Calculated properties

## Si(110), with one H on each top Si atom, then modified (H replaced by F: 9.6 per nm²), recoil ejection of F from the surface, kick along the outward normal to the F atom, which has 1 F-Si bond to the surface and lies 0.05 Å below the highest atom, 1.25 nm² cell at 0 K
r²SCAN molecular dynamics results
remark: this method missed its lab check on differences between elements' cohesive energies; from the kinematics of one elastic head-on hit from behind, so not a sputtering threshold
lowest helium-ion bombardment energy capable of producing the threshold recoil: 12.3 eV
lowest neon-ion bombardment energy capable of producing the threshold recoil: 7.06 eV
lowest argon-ion bombardment energy capable of producing the threshold recoil: 8.07 eV
lowest krypton-ion bombardment energy capable of producing the threshold recoil: 11.7 eV
lowest xenon-ion bombardment energy capable of producing the threshold recoil: 16.0 eV
minimum incident electron energy to transfer the threshold recoil energy: 57.8 keV